Simulation summary

optB88-vdW on rev-vdW-DF2 geometries gives an ordered monolayer of the thiol C12H23F3S (R-SH → RS* + ½ H2, R = 12,12,12-trifluorododecyl) on bare TiN(100) (3.74 molecules per nm², 1 per cell) (remark: this kind of calculation missed its lab check; such changes were mostly too negative; noisy by about 0.05 eV) a change in work function after coating (Δφ) of 2.27 eV.
RPBE on rescaled r²SCAN geometries gives an unsupported nanowire of diameter 0.59 nm with its axis along [100], made of ZrSi2 (Cmcm) (6 atoms per repeat, as Zr2Si4, 300 K, current along the wire) (remark: not checked against measurements) a ballistic conductance of 2.95 G₀, an area-specific ballistic conductance G_bal/A of 0.828 ×10¹⁵ S/m², a ballistic conductance per area normalized to the bulk value of 2.43, a (σ/τ)/(σ/τ)_bulk at equal constant τ of 1.59 and a G↑/(G↑ + G↓) in the ballistic limit (↑ = majority spin) of 42 %.